Simulation summary

an isolated pair of neutral Lu and Hg atoms (lowest electronic state found, classical scattering by the repulsive part of the potential, by centre-of-mass energy) was studied in scalar-relativistic r²SCAN (remark: not checked against measurements), where its σMT(E = 100 eV) equals 5.59 Å², its σMT(E = 300 eV) equals 3.66 Å², its σMT(E = 1000 eV) equals 2.19 Å² and its σMT(E = 3000 eV) equals 1.29 Å². Within scalar-relativistic PBE0, a neutral Lu atom interacting with a neutral Ta atom in vacuum (classical trajectories on the repulsive branch of the lowest potential curve found, at the stated c.m. energy) (remark: not checked against measurements) is found to have a σMT(E = 100 eV) of 5.03 Å², a σMT(E = 300 eV) of 3.38 Å², a σMT(E = 1000 eV) of 2.06 Å² and a σMT(E = 3000 eV) of 1.23 Å².